First-principles data

Heusler CrRu2Ge (111) surface, terminated by a half-occupied layer of Ge, with Ru beneath
functional: DFT (r2SCAN)
γ_surf: 2.93 J m-2

NbCoBa4O8 (110) surface (Cmmm), terminated by a half-occupied layer of Co, with BaO beneath
functional: r²SCAN+U
γ_surf: 0.81 J m-2

Sr3Pd4Bi4 (Immm), (107) surface, ending in Pd over Pd and 2 Bi
functional: r²SCAN+rVV10
γ_surf: 0.71 J m-2

BaGe2F6 (001) surface (C2/c), F-terminated, with F and F beneath
functional: DFT (r2SCAN)
γ_surf: 0.21 J m-2

YbTlS2 (10-14) surface (R-3m), S-terminated, with TlYb beneath
functional: DFT (r2SCAN)
γ_surf: 0.43 J m-2

gadolinium pyrogermanate (010) surface (C2/m), Gd-terminated, with 2 O beneath
functional: DFT (r2SCAN)
γ_surf: 1.25 J m-2

pentamagnesium digallide (010) surface (Ibam), Mg-terminated, with Ga beneath
functional: DFT (r2SCAN)
γ_surf: 0.86 J m-2

Mg5Rh4Au (P4/mmm), (001) surface, ending in half a plane of Au over Mg
functional: DFT (r2SCAN)
γ_surf: 1.30 J m-2

NiGeO3 (01-12) surface (R-3), O-terminated, with O and NiGe beneath
functional: r²SCAN+U
γ_surf: 1.44 J m-2

pavonite (Bi3AgS5), (001) surface, terminated by a half-occupied layer of Ag, with S beneath
functional: DFT (r2SCAN)
γ_surf: 0.35 J m-2

Ca2ZrSi4O12 (P21/m), (100) surface, ending in Ca over 4 O, 4 Si, 2 O, O, O, 4 O and Ca2Zr2
functional: DFT (r2SCAN)
γ_surf: 1.05 J m-2

Cr2FeSe4 (110) surface (C2/m), Se-terminated, with Cr beneath
functional: DFT (r2SCAN)
γ_surf: 0.70 J m-2

Al6Co5Mn (010) surface (Cmmm), Co2Al2-terminated, with MnCoAl2 beneath
functional: DFT (r2SCAN)
γ_surf: 2.12 J m-2

Mg2CdO3 (Cc), (010) surface, ending in MgCdO over O
functional: DFT (r2SCAN)
γ_surf: 1.26 J m-2

PdSrP (10-12) surface (P63/mmc), PdP-terminated, with 2 Sr beneath
functional: DFT (r2SCAN)
γ_surf: 0.86 J m-2

Ir2WTi3 (010) surface (Cmmm), TiIr-terminated, with TiW beneath
functional: DFT (r2SCAN)
γ_surf: 2.38 J m-2

Ni2MnIn (Fm-3m), (110) surface, ending in Ni2MnIn over Ni2MnIn
functional: DFT (r2SCAN)
γ_surf: 1.43 J m-2

Fe3Al2Si3 (P-1), (10-1) surface, ending in FeAl over Si
functional: DFT (r2SCAN)
γ_surf: 2.04 J m-2

Ga2Np (10-10) surface (P6/mmm), Ga-terminated, with Np beneath
functional: DFT (r2SCAN)
γ_surf: 1.49 J m-2

PdUGe (001) surface (Pnma), PdGe-terminated, with U beneath
functional: DFT (r2SCAN)
γ_surf: 1.56 J m-2

TiNiIrPt (Pmmm), (001) surface, ending in half a plane of NiPt over TiIr
functional: DFT (r2SCAN)
γ_surf: 2.83 J m-2

Rh2Y (110) surface (Fd-3m), terminated by a half-occupied layer of Rh, with YRh beneath
functional: DFT (r2SCAN)
γ_surf: 1.94 J m-2

Pd7Tb3P4 (010) surface (C2/m), Pd7Tb3P4-terminated, with Pd7Tb3P4 beneath
functional: DFT (r2SCAN)
γ_surf: 1.41 J m-2

rutile palladium dioxide (001) surface, terminated by a half-occupied layer of PdO2, with PdO2 beneath
functional: DFT (r2SCAN)
γ_surf: 1.84 J m-2